Simulation summary

tetragonal CoSrGe$_3$ [I4mm, tetragonal] was studied in r²SCAN+rVV10, where its density ρ equals 6.53 g/cc, its formation energy with respect to competing phases equals 30 meV/atom, its cohesive energy equals 4.20 eV/atom and its electronic density of states at the Fermi level N(E$_F$) equals 0.38 per eV per atom.
triclinic Ni$_9$ZnO$_{10}$ [P$\bar{1}$, triclinic] was studied in r²SCAN+U, where its density ρ equals 6.80 g/cc and its formation energy with respect to competing phases equals 13 meV/atom.